scheelite-type LiBiF4 by r2SCAN meta-GGA -> Bi s character of the valence band edge 26 %